disilicon dinitride oxide, struck O lattice atom, sinoite lattice with c < b < a, 2-fold Si-coordinated site, cell size 200 atoms, temperature 0 K, [-0.18 0.26 1] knock-on, 61° off the vector to a bonded neighbour, N atom 2.5 Å ahead with a lateral offset of 1.3 Å, one simulation with 18.8 eV transferred to the struck atom by r²SCAN molecular dynamics => distance between the recoiling atom and its original site 2.99 fs into the recoil 0.45 angstrom, distance between the recoiling atom and its original site 3.74 fs into the recoil 0.55 angstrom, distance between the recoiling atom and its original site 6.02 fs into the recoil 0.87 angstrom, distance between the recoiling atom and its original site 8.4 fs into the recoil 1.19 angstrom, distance between the recoiling atom and its original site 12.73 fs into the recoil 1.67 angstrom, distance between the recoiling atom and its original site 19.43 fs into the recoil 2.19 angstrom
AlSb [F-43m], recoiling Sb atom, bonded to 4 Al, 144-atom cell at 0 K, kicked along [0.32 -0.48 1], 26° from pointing at a bonded neighbour, on a line that passes 1.2 Å from the Al atom 2.4 Å ahead, one trajectory after a recoil of 14.3 eV by r²SCAN molecular dynamics => distance between the recoiling atom and its original site 76.36 fs into the recoil 2.41 angstrom, distance between the recoiling atom and its original site 117.1 fs into the recoil 3.08 angstrom, distance between the recoiling atom and its original site 170.67 fs into the recoil 3.54 angstrom, distance between the recoiling atom and its original site 258.32 fs into the recoil 3.42 angstrom, distance between the recoiling atom and its original site 384.94 fs into the recoil 2.48 angstrom, distance between the recoiling atom and its original site 576.07 fs into the recoil 0.14 angstrom
GaSb [F-43m], recoiling Sb atom, bonded to 4 Ga, 144-atom cell at 0 K, kicked about 3° off [100], 52° from pointing at a bonded neighbour, on a line that passes 2.0 Å from the Ga atom 4.7 Å ahead, one trajectory after a recoil of 13.1 eV by r²SCAN molecular dynamics => distance between the recoiling atom and its original site 76.92 fs into the recoil 2.68 angstrom, distance between the recoiling atom and its original site 119.6 fs into the recoil 3.54 angstrom, distance between the recoiling atom and its original site 172.1 fs into the recoil 3.93 angstrom, distance between the recoiling atom and its original site 254.6 fs into the recoil 4.12 angstrom, distance between the recoiling atom and its original site 382.1 fs into the recoil 3.92 angstrom, distance between the recoiling atom and its original site 574.06 fs into the recoil 1.78 angstrom
aluminium fluoride, struck Al lattice atom, α-AlF3, 6 F neighbours, 176-atom supercell at 0 K, PKA direction [-0.28 1 -0.72 -0.28], 24° from the closest bond direction, impact parameter 0.8 Å with the F atom 1.6 Å ahead, single trajectory at E_PKA = 74 eV by r²SCAN molecular dynamics => distance between the recoiling atom and its original site 404.85 fs into the recoil 3.37 angstrom
IGZO, struck O lattice atom, layered, Ga/Zn ordering, b < a < c, PKA with 2 Ga and 2 Zn nearest neighbours, 182 atoms at 0 K, fired in the [0.54 1 0.46] direction, 52° from the closest bond, track passing 1.1 Å from the In atom 4.6 Å ahead, one simulation of a 14.3 eV kick by r²SCAN molecular dynamics (remark: may be off, as a trajectory didn't conserve energy well) => distance between the recoiling atom and its original site 312.66 fs into the recoil 3.96 angstrom
HfO2, recoiling O atom, monoclinic baddeleyite structure, axes a < b < c, β = 99°, bonded to 3 Hf, 192-atom cell at 0 K, kicked along [0.28 -0.91 -1], 45° from pointing at a bonded neighbour, on a line that passes 0.3 Å from the O atom 2.5 Å ahead, one trajectory after a recoil of 39.1 eV by r²SCAN molecular dynamics (remark: the pseudopotentials are a few % off in the closest collision) => distance between the recoiling atom and its original site 2.59 fs into the recoil 0.56 angstrom, distance between the recoiling atom and its original site 3.64 fs into the recoil 0.77 angstrom, distance between the recoiling atom and its original site 5.83 fs into the recoil 1.18 angstrom, distance between the recoiling atom and its original site 8.3 fs into the recoil 1.57 angstrom, distance between the recoiling atom and its original site 12.83 fs into the recoil 2.02 angstrom, distance between the recoiling atom and its original site 19 fs into the recoil 2.24 angstrom
tungsten disulfide, struck S lattice atom, 2H polytype, coordinated by 3 W, 150-atom supercell, T = 0 K, r2SCAN+rVV10 lattice parameters, recoil direction about 3° from [000-1] and 128° from the direction to a bonded neighbor, impact parameter 0.2 Å with the W atom 4.7 Å ahead, single trajectory at a recoil energy of 9.09 eV by r²SCAN molecular dynamics => distance between the recoiling atom and its original site 42.52 fs into the recoil 1.92 angstrom, distance between the recoiling atom and its original site 58.44 fs into the recoil 2.05 angstrom, distance between the recoiling atom and its original site 90.29 fs into the recoil 1.99 angstrom, distance between the recoiling atom and its original site 132.76 fs into the recoil 1.87 angstrom, distance between the recoiling atom and its original site 196.1 fs into the recoil 2.21 angstrom, distance between the recoiling atom and its original site 296.95 fs into the recoil 2.15 angstrom
indium phosphide [F-43m], struck P lattice atom, 144-atom simulation box at 0 K, individual trajectory at recoil energy 10.9 eV, 4 bonded In neighbours, impulse along [0.75 0.4 1] at 54° to the direction towards one of them, P atom 3.9 Å forward along the recoil axis and 1.4 Å off it by r²SCAN molecular dynamics (remark: may be off, as a trajectory didn't conserve energy well) => distance between the recoiling atom and its original site 39.92 fs into the recoil 2.63 angstrom, distance between the recoiling atom and its original site 59.66 fs into the recoil 3.39 angstrom, distance between the recoiling atom and its original site 86.82 fs into the recoil 4.12 angstrom, distance between the recoiling atom and its original site 133.29 fs into the recoil 4.77 angstrom, distance between the recoiling atom and its original site 195.83 fs into the recoil 5.32 angstrom, distance between the recoiling atom and its original site 289.74 fs into the recoil 5.00 angstrom